Within r2SCAN+rVV10, TlIn7N8 [P3m1] is found to have a ρ of 7.41 g/cc, a decomposition energy (negative if stable) of 106 meV per atom and a cohesive energy of 3.73 eV per atom.